First-principles data

crystal  symmetry  case  method  remark  mean radial displacement of the defect's first coordination shell (positive outward) [Å]  maximum displacement of a host atom from its unrelaxed position [Å]
Mn4Fe2GeSi  P-4m2  neutral Si-on-Mn antisite (site 3 of 3), 32-atom cell  DFT-r2SCAN  -  -0.015  0.272
In2Ga2AsSb3  Amm2  neutral In-on-As antisite, 32-atom cell  DFT-r2SCAN  -  0.113  0.148
Mg5Pd4In4  P-1, No. 2  neutral vacancy on the Mg sublattice (V_Mg) (site 1 of 2), supercell size: 26 atoms  DFT-r2SCAN  -  -0.039  1.534
BaTi4O6  P4/mmm, No. 123  neutral vacancy on the O sublattice (V_O) (6-fold site), supercell size: 33 atoms  DFT-r2SCAN  -  0.094  0.094
K2Pd3Se4  Fddd, No. 70  neutral vacancy on the K sublattice (V_K), supercell size: 36 atoms  DFT-r2SCAN  -  -0.025  0.348
InGa5P4As2  Pm  neutral Ga vacancy (site 3 of 5), 24-atom cell  DFT-r2SCAN  -  -0.549  2.136
YZrSb  I4/mmm, No. 139  neutral vacancy on the Zr sublattice (V_Zr), supercell size: 30 atoms  DFT-r2SCAN  -  -0.079  0.213
Ca2VO3  C2/m  neutral Ca vacancy, 48-atom cell  DFT-r2SCAN  -  0.150  0.184
MgAg6Al  P4/mmm, No. 123  neutral Mg-on-Al antisite defect (Mg_Al), supercell size: 32 atoms  DFT-r2SCAN  -  0.031  0.040
ordered SrMg2Sn0.5Ge1.5  P-4m2, No. 115  neutral vacancy on the Ge sublattice (V_Ge) (5-fold site), supercell size: 30 atoms  DFT-r2SCAN  -  -0.032  0.424
Sr2LaRh4Sb3  P-4m2  neutral Sb vacancy (4-fold site), 30-atom cell  DFT-r2SCAN  -  0.314  0.337
Mo4S7Te  P3m1  neutral S vacancy (site 4 of 7), 36-atom cell  r2SCAN+D3(BJ)  -  -0.004  0.098
Mg2CdZn5O8  P3m1  neutral Zn-on-Mg antisite (site 1 of 2), 48-atom cell  DFT-HSE06  -  0.013  0.017
ZrTi3N2  Amm2  neutral Ti vacancy (site 2 of 2), 24-atom cell  DFT-r2SCAN  -  0.068  0.120
MgCoF5  C2/c, No. 15  neutral vacancy on the Co sublattice (V_Co), supercell size: 28 atoms  DFT-r2SCAN  not the ground state  0.119  0.710
MgPd5Ga  P4/mmm, No. 123  neutral Pd-on-Mg antisite defect (Pd_Mg), supercell size: 28 atoms  DFT-r2SCAN  -  -0.017  0.028